BiInS₃ (space group P2₁/m) was studied in r2SCAN+rVV10, where its stiffness matrix element C44 equals 26.6 GPa, its stiffness matrix element C55 equals 14.4 GPa, its stiffness matrix element C66 equals 23.9 GPa, its stiffness matrix element C15 equals -10.8 GPa, its stiffness matrix element C25 equals -2.4 GPa and its stiffness matrix element C35 equals -12.5 GPa.
Co₆(P₃O₁₀)(P₂O₇)₂ (space group P2₁/m) was studied in r2SCAN+U, where its 3d orbital population per Co atom (occupied states) equals 7.1, its centre of gravity of the occupied Co 3d states with respect to the Fermi energy equals -2.94 eV, its 3p orbital population per P atom (occupied states) equals 1.1, its centre of gravity of the occupied P 3p states with respect to the Fermi energy equals -6.29 eV, its 2p orbital population per O atom (occupied states) equals 5.1 and its centre of gravity of the occupied O 2p states with respect to the Fermi energy equals -3.87 eV.
Within r2SCAN, the 119Sn Mössbauer effect in Rh₂SnSb (space group Pmn2₁) is found to have a Sn isomer shift relative to CaSnO₃ or SnO₂ of 1.72 mm/s, an electric quadrupole splitting at the tin nucleus of -0.94 mm/s, a principal component of the electric field gradient at the tin site of 10.4 ×10²¹ V/m² and an EFG asymmetry parameter η at the Sn site of 0.74.
CaZn12 (space group I4/mmm) was studied in r2SCAN, where its shear modulus of elasticity equals 47.1 GPa, its E-modulus equals 119 GPa, its Poisson's ratio equals 0.26, its mass per unit volume equals 6.86 g/cm^3, its K equals 81.5 GPa and its universal anisotropy index A^U equals 0.22.
Within r2SCAN, LaAu₂GaAl (space group P4/nmm) is found to have an ε′(633 nm) of -1.9 and an imaginary relative permittivity (2nk) at 633 nm of 15.
Hf2Nb2Ru (space group I4/mmm) was studied in r2SCAN, where its ε′(633 nm) equals 1.0 and its imaginary relative permittivity (2nk) at 633 nm equals 24.
Sr₁₀N₅Br₄Cl (space group R3̄m) was studied in r2SCAN, where its E(VB) − E(VB−1) equals 0.00 eV.
Within r2SCAN+rVV10, K₂InAsCl₆ (space group R3) is found to have a density-of-states mass of conduction electrons of 1.4 mₑ, a N_c at 300 K of 4.1e+19 cm^-3, a ΔE to next CB of 0.00 eV, a valence-band hole effective mass of 0.20 mₑ, a hole density-of-states effective mass of 0.19 mₑ and an effective density of states at the valence band edge at 300 K of 2e+18 cm^-3.
TlPdInCl6 (space group P312) was studied in r2SCAN+rVV10, where its in-plane (ab) electron effective mass equals 6.3 mₑ and its effective electron mass in the c direction equals 5.8 mₑ.
Within r2SCAN, Sr5C4S (space group Cm) is found to have an electronic density of states at the Fermi level N(E_F) of 0.40 per eV per atom.
Within r2SCAN, FeNi₂Rh (space group I4/mmm) is found to have an interband imaginary permittivity ε″ at 3 eV of 15 and an interband imaginary permittivity ε″ at 5 eV of 5.3.
Mn7O12 (space group Im-3) was studied in r2SCAN+U, where its interband imaginary permittivity ε″ at 3 eV equals 6.3 and its interband imaginary permittivity ε″ at 5 eV equals 7.1.